At the ωB97M(2)//PBE0-D3(BJ) level, the gas-phase reaction Cu(MeCp)2 → Cu(MeCp) + MeCp (remark: not checked against measurements) shows a bond dissociation enthalpy at 298 K of 219.1 kJ/mol.